Calculated properties

Within GGA-PBEsol, Ca1 Cd2 P2 (P-3m1) (-0.8% uniaxial strain along [11-20]) (remark: doubtful) is found to have a static ε_r of 22. Within GGA-PBE, Ga1 In2 Lu1 O6 (P-6m2) is found to have a static ε_r of 19. alpha-lead difluoride (Pnma) was studied in r²SCAN, where its static ε_r equals 40. In the lab, PbF2 (phase not stated) shows a static permittivity of 26.3 (298 K). Se1 Te1 W1 (P6_3mc) (-2.25% biaxial strain in the (0001) plane) was studied in PBE+D3(BJ), where its static ε_r equals 16. Al5 As3 Ga1 P3 (P3m1) was studied in r²SCAN, where its static ε_r equals 10. Within r²SCAN, In1 N4 Sc2 Y1 (I-4m2) (remark: doubtful) is found to have a static ε_r of 65. Within GGA-PBE, wurtzite magnesium sulphide is found to have a static ε_r of 7. As measured, MgS (rock salt, Fm-3m) has a static permittivity of 11. Within r²SCAN, cubic tricesium hexafluoroaluminate (Fm-3m) (+2% uniaxial strain along [111]) is found to have a static ε_r of 9. Within GGA-PBEsol, 2H delafossite copper indium oxide (remark: doubtful) is found to have a static ε_r of 9. Cd1 Pb1 S2 (R-3m) was studied in GGA-PBEsol (remark: doubtful), where its static ε_r equals 59. GeSiC2 (P-4m2) (-2.25% biaxial strain in the (001) plane) was studied in GGA-PBE, where its static ε_r equals 11. Within GGA-PBE, As2 Ga5 P3 (R3m) (remark: doubtful) is found to have a static ε_r of 14. alpha-gallium(III) nitride (+1.5% biaxial strain in the (0001) plane, other dimensions held) was studied in GGA-PBEsol, where its static ε_r equals 11. Experiment gives unstrained GaN (P63mc) a static permittivity of 9 (300 K). Within GGA-PBE, zinc-blende aluminum arsenide (F-43m) (-3% biaxial strain in the (001) plane) is found to have a static ε_r of 11. As measured, unstrained AlAs (zincblende, F-43m) has a static permittivity of 10.1 (300 K). Within GGA-PBEsol, InScO3 (P3m1) (on the lattice of LuScO3) is found to have a static ε_r of 29. Within r²SCAN, vacancy-ordered double perovskite rubidium hexachlorostannate (-3% uniaxial strain along [110]) is found to have a static ε_r of 6.